## BaSeBr in #71
PBEsol results
volume: 35.1 Å³/atom

## Li2Pd3Zn in #123
PBEsol results
volume: 13.0 Å³/atom

## CuIn3P2Te2 in #115
r2SCAN results
volume: 27.9 Å³/atom

## ZnCd2HgS4 in P-42m
r2SCAN results
volume: 23.9 Å³/atom